Calculated properties

| formula | space group | system | method | remark | result |
|---|---|---|---|---|---|
| TiO2 (anatase, (101) surface, no adsorbates) | - | ordered monolayer of the phosphonic acid C12H27O3P (R-PO(OH)2 → RPO3H* + H*, R = dodecyl, H* on a surface anion), surface density 2.58 molecules per nm², 1 in each cell | BEEF-vdW on rev-vdW-DF2 geometries | not checked against measurements | energy of reaction per attached molecule starting from the unfunctionalised substrate and the gas (negative if downhill) -2.43 eV |
| bare W(110) | - | reaction LaCp3 → C15H14La* + H* (by C-H scission; LaCp3 = tris(cyclopentadienyl)lanthanum), 1.13 nm² cell, gas at 10 Pa | transition-state theory on optB88-vdW//r2SCAN+rVV10 | r2SCAN+rVV10 missed its lab check on sticking probabilities; crowded by its periodic images | log10(k_rev/s⁻¹) at 250 °C 2.4; lg of the reactive collision probability at the surface at 250 °C 0.0 |
| bare Mo(110) slab | - | surface Mo atom (bonded to H and 10 Mo, and to C and Si of the adsorbate; 0.1 Å above the adsorbate-free surface's top heavy atom; one of 2 alike) beside reacted SiMe3Cl (split into C3H9Si (on Mo) and Cl (on Mo)), coverage = 0.89/nm2 | r2SCAN on r2SCAN+rVV10 geometries | other products may be lower | ground-state QTAIM charge of Mo 0.13 e; Bader charge on Mo in the core-hole state, including the charge of the hole -0.32 e |
| atomic C on the Ir(100) surface | - | 1.7 C atoms/nm², most stable site | r2SCAN+rVV10 on rescaled rev-vdW-DF2 geometries | the same calculation in rev-vdW-DF2 missed its lab check on pure metals; the real surface reconstructs, unlike this one | adsorption energy E_ads of C referenced to CH4(g) − 2 H2(g) (negative when exothermic) 0.96 eV |
| reduced-density amorphous InGaZnO4 (ρ = 4.75 g cm⁻³) | - | Zn atom (bonded to 4 O at 1.93 to 1.99 Å), pristine, quenched model 4 | HSE06 on r2SCAN geometries | such values missed their lab check; a learned potential made the glass | C_Q (e²qQ/h) of ⁶⁷Zn -12.9 MHz |
| vanadium on Mo's site beside a vacancy of S in free-standing monolayer 2H-MoS2 | - | - | HSE06 | a hybrid suits the metal reservoir poorly; not checked against measurements | formation energy when neutral (from bcc V, bcc Mo and α-S) 2.76 eV |
| ferroelectric LiNbO3 | R3c | interstitial Al | HSE06 | a lower state may be missing; the guest may have taken a host atom's site; this method missed its lab check on levels | ZPL for capture of a valence-band hole (initial charge state +2) 4.41 eV; Franck–Condon shift for hole capture at charge +2 0.71 eV; average phonon energy for hole capture in charge state +2 89 meV; Huang–Rhys factor S (lower bound, hole capture, q = +2) 8.0; classical energy barrier for hole capture by multiphonon emission at charge +2 4.84 eV; PL band maximum ħω_max for radiative capture of a VBM hole in charge state +2 3.70 eV |
| an O vacancy with added 2 F near the interface of SiO2 on the polar faces of 4H-SiC | - | 0.9 Å into the amorphous SiO2 from interface 1, the Si face, (0001), of 4H-SiC against SiO2 | HSE06 | one site in one model; not checked against measurements | passivation reaction energy referenced to F2 molecules, with the Fermi level at midgap of 4H-SiC (negative = exothermic) -7.60 eV; passivation reaction energy (negative if exothermic) from 2 HF, releasing H2 (Fermi level at mid-gap of 4H-SiC) -1.79 eV |
| bare TiN(100) versus amorphous SiO2 with 4.1 OH per nm² | - | initial uptake of MoCl5 after the inhibitor thiophene (100 Pa; a layer with a one-molecule gap in each cell wherever it stays), precursor at 10 Pa | transition-state theory on r2SCAN+rVV10 (no better than guessing on published processes) | this method missed its lab check on sticking probabilities; first steps on ideal surfaces, not a film's selectivity; one patch of a glass that a learned potential made; the slab has a lower form; this approach missed its lab check on selectivity; uptake on SiO2 may be too low; uptake on TiN(100) is rough | decimal log of the ratio of uptake rates on TiN(100) and on SiO2 at 250 °C 1.0; decimal log of the ratio of uptake rates on TiN(100) and on SiO2 at 400 °C 1.8; decimal log of the ratio of uptake rates on TiN(100) and on SiO2 at 550 °C 2.2 |
| Ru(0001) slab with H adatoms in threefold fcc sites at full monolayer coverage | - | C atom (bonded to 3 H and N; one of 2 alike) of intact adsorbed 1,3-dimethylimidazol-2-ylidene, coverage = 0.99/nm2 | r2SCAN on r2SCAN+rVV10 geometries | at best metastable, as a reacted form is lower; the hole is probably overscreened in this small cell | Bader charge on C in the core-hole state, including the charge of the hole -0.74 e; number of electrons gained by the adsorbate on core-hole formation from Bader analysis, which overestimates the charge transfer 0.42 |
| amorphous In-Ga-Zn oxide (In:Ga:Zn = 1:1:2) | - | Zn atom (neighbours O at 1.85, 1.92 and 2.02 Å; H at 1.65 Å; nearest metal Zn at 2.85 Å; 1.65 Å from the defect) at interstitial H (charge 0; as H on metal; nearest metals Zn at 1.6 Å, Zn at 2.1 Å, Zn at 2.8 Å, Zn at 3.2 Å and In at 3.3 Å) | HSE06 on r2SCAN geometries | a learned potential made the glass; the structure isn't a minimum in HSE06; the isotropic part lacks core polarization; this form is never the stable one in HSE06 | ⁶⁷Zn isotropic hf coupling -2.1 MHz; principal ⁶⁷Zn hyperfine coupling constant of smallest magnitude -4.2 MHz; intermediate-magnitude ⁶⁷Zn A-tensor principal component 24.3 MHz; ⁶⁷Zn HFC tensor principal value of greatest magnitude -26.3 MHz |
| neutral Cr atom interacting with a neutral In atom in vacuum | - | lowest-energy state found, with respect to the isolated atoms | scalar-relativistic ωB97M-V | not checked against measurements | pair interaction energy at an interatomic distance of 0.6 Å 1046.7 eV; pair interaction energy at an interatomic distance of 0.7 Å 592.2 eV; pair interaction energy at an interatomic distance of 0.8 Å 357.7 eV; pair interaction energy at an interatomic distance of 0.9 Å 228.1 eV; pair interaction energy at an interatomic distance of 1 Å 150.9 eV; pair interaction energy at an interatomic distance of 1.1 Å 101.7 eV |
| hydroxylated monoclinic ZrO2(-111), with 4.5 bridging OH per nm² | - | reaction Mo(NMe2)4 → Mo(NMe2)3* + NMe2* (with further changes of bonds; Mo(NMe2)4 = tetrakis(dimethylamido)molybdenum), 1.33 nm² cell | rev-vdW-DF2//r2SCAN+rVV10 | r2SCAN+rVV10 missed its lab check on barriers; a lower path may exist; its electronic state is in doubt | ΔETS (vs. separated reactants) 0.07 eV |
| BaMg2Sn2 intermetallic | P4/nmm | DFT-r2SCAN optimised crystal structure | r2SCAN+SOC | - | ρ₀λ product along a (constant mean free path approximation) 36.4 ×10⁻¹⁶ Ω m²; ρ₀λ product along c (constant mean free path approximation) 658 ×10⁻¹⁶ Ω m²; resistivity scaling figure of merit ρλ (constant-λ approximation, from orientation-averaged σ) 53.2 ×10⁻¹⁶ Ω m² |
| gas-phase reaction CoCp2 + H2O → CoCp(OH) + CpH | - | - | r2SCAN-D4//PBE0-D3(BJ) | not checked against measurements; the saddle lies below the separated products; a ground state's spin is unsure; the products need a change of spin; the barrier from the reactants' complex may be much higher | HTS − ΣH(separated reactants) at 298 K, one step 96.9 kJ/mol |
| F on O's site in amorphous In-Ga oxide (In:Ga = 3:1) | - | mean over 3 sites with 1 In + 2 Ga around the replaced O | HSE06 | a learned potential made the glass; not checked against measurements; the sites that gave a value needn't be typical | reaction energy Er for occupying the vacant O site from ½F2 (charge state going from 0 to +1, electron chemical potential at the CBM, negative if downhill) -4.44 eV |